crystal	symmetry	theory	result
RbAl3Te5	Cm, No. 8	DFT (r2SCAN)	electronic permittivity 5.99
zircon-type ScPO4	I41/amd	DFT (r2SCAN)	electronic permittivity 3.55; lowest optical vibration 125 cm⁻¹; highest vibration at Γ, with the longitudinal shift 1203 cm⁻¹; width of negative permittivity between 770 and 1250 cm⁻¹ 61 cm⁻¹